Computed values

gaseous MnCp(CO)2(OH2)⁺, doublet, cation of: aquadicarbonyl(cyclopentadienyl)manganese / ωB97X-D3(BJ) / minimum center–ligand bond length r(Mn–C): 1.893 Å / maximum centre-to-ligand Mn–C distance: 2.166 Å / central atom–ligand distance d(Mn–O): 2.030 Å / bond angle ∠(C–Mn–C): 88 degrees / C–Mn–Cp(centroid): 121 degrees / bond angle ∠(C–Mn–O): 96 degrees